Simulation summary

| compound | system | functional | remark | initial-state chemical shift of the O 1s binding energy from its mean in the defect-free film [eV] | initial-state ΔBE(O 1s) vs. the same atom without the defect [eV] |
|---|---|---|---|---|---|
| low-density amorphous InGaZnO4 (5.24 g/cm³) | O atom (bonded to 2 Ga and 1 Zn; 3.66 Å from the defect) at an O vacancy holding two H (charge 0; as two H on metals; the missing O was bonded to 2 In and 1 Ga; nearest metals Ga at 1.8 Å, In at 2.3 Å, In at 2.4 Å, Ga at 3.2 Å and Ga at 3.4 Å) | r²SCAN | not checked against measurements; a learned potential made the glass; with the core hole its sign may differ | -0.46 | 0.09 |